Crystal	Space group	System	Theory	Result
KCuO	F-43m, No. 216	on the lattice of KNaO	DFT-PBE	mean nearest-neighbor separation 2.643 Å; mean distance d_avg of the 4 nearest atoms from the Cu site 2.643 Å
RbAuTe2	P63/mmc, No. 194	on the lattice of RbYTe2	DFT-r2SCAN	electronic density of states near the Fermi level (within about 0.2 eV) 1.213 states/eV per atom